First-principles data

According to DFT-PBEsol, layered hexagonal GaN alloyed with Lu (16.7% of the cation sublattice), flat layers imposed (ε_xx = ε_yy = -1% referred to the wurtzite phase's (0001) plane, one SQS realization, Ga40Lu8N48) (remark: not checked against measurements) has an a-axis length of 3.236 Å and a unit-cell dimension along the c axis of 5.216 Å.
At the DFT-r2SCAN level, ZrPtAl [P-62c] shows a unit cell dimension a of 7.094 Å and a length of lattice vector c of 7.324 Å.
At the r²SCAN+rVV10 level, wurtzite AlN with Ca on 4.17% of the cation sites and Ti on 4.17% of the cation sites (stress-free, one quasi-random Al44Ca2Ti2N48 cell) (remark: not checked against measurements) shows an a-axis length of 3.141 Å and a unit-cell dimension along the c axis of 4.998 Å.
At the DFT (LDA) level, anatase-phase TiO2 with 1 Mg substituted for Ti and 1 O atom removed in a cell of 12 formula units (lowest-energy config. found, stress σ = 0, s.g. P1, ideal anatase axes a ≤ b) (remark: not checked against measurements) shows a unit-cell dimension a of 3.708 Å, a unit cell parameter b of 3.787 Å, a length of lattice vector c of 9.670 Å, a V/Z of 33.95 Å3 and a maximum deviation of the cell angles from 90° of 0.6 °.